Calculated properties

According to PET-OMat-S (machine-learned potential), La3PSe2 (Immm) has an E_f of -1.9 eV/atom.

At the PBEsol level, ScPdCuSn (F-43m) shows an E_f of -0.7 eV/atom.

According to BLYP, In2ZnPdIr2Ti3 (Amm2, orthorhombic) (remark: doubtful: it includes the strain energy of another functional's geometry) has an E_f of -0.5 eV/atom.

According to r²SCAN, GaNbTiC (P63mc, hexagonal) has an E_f of -0.8 eV/atom.

At the r²SCAN level, Ni2Sr2As2N (C2/m, monoclinic) shows an E_f of -0.8 eV/atom.

According to r2SCAN+D3(BJ), Zn2Mo3N (P4132, cubic) has an E_f of -0.2 eV/atom.

According to LDA, SnSr2S3 (C2/c, monoclinic) has an E_f of -1.7 eV/atom.

At the TM level, Zr3SnO8 (P-43m) shows an E_f of -3.1 eV/atom.

At the RPA@r2SCAN level, Sb2ScAlO6 (R3m) shows an E_f of -2.4 eV/atom.

At the PBEsol level, Y3PTe2 (P-3m1, trigonal) shows an E_f of -1.5 eV/atom.

According to r²SCAN, Mo2STe3 (C2/m) (remark: doubtful: it includes the strain energy of another functional's geometry) has an E_f of -0.4 eV/atom.

According to r²SCAN, Y3PtIn5 (P-62m) has an E_f of -0.8 eV/atom.

According to r2SCAN+D3(BJ), a two-dimensional structure of InGeTe3 (R-3, rhombohedral) (1L nanosheet) has an E_f of -0.2 eV/atom.

According to r²SCAN, Sc3As2Se (Immm, orthorhombic) has an E_f of -1.7 eV/atom.

At the PET-OMat-S+D3(BJ) (machine-learned potential) level, CuAl2Se3I (Cm) shows an E_f of -0.7 eV/atom.

According to HSE06, CuTi4Si4 (C2/m, monoclinic) (remark: doubtful: it includes the strain energy of another functional's geometry) has an E_f of -0.7 eV/atom.